First-principles data

Task: estimate the r2SCAN result for orthorhombic C1 Hf2 Mo2 N2 (Imm2, orthorhombic).
Answer: mean density of states in a window of roughly ±0.2 eV centred on E_F 0.440 states/eV per atom

Task: estimate the r2SCAN result for TaNbWAg3 (Pm).
Answer: mean density of states in a window of roughly ±0.2 eV centred on E_F 0.794 states/eV per atom, orientationally averaged unscreened plasma frequency 5.851 eV and ρ_0λ averaged over transport directions 8.075 10⁻¹⁶ Ω m²

Q: What does rMS-RPBEl give for tetragonal Mn-Rh compound MnRh4 (I4/m, tetragonal) (remark: not the ground state)?
A: The mean density of states in a window of roughly ±0.2 eV centred on E_F is 1.009 states/eV per atom, the DOS spin polarization near E_F is 28.40 % and the largest on-site spin moment is 3.602 μB.

Q: What does r2SCAN give for hexagonal cobalt(II) telluride (P6_3/mmc, hexagonal) (at the lattice parameters of CrTe)?
A: The mean density of states in a window of roughly ±0.2 eV centred on E_F is 0.892 states/eV per atom, the average Fermi velocity is 3.574 10⁵ m/s, the DOS spin polarization near E_F is -17.65 % and the largest on-site spin moment is 2.107 μB.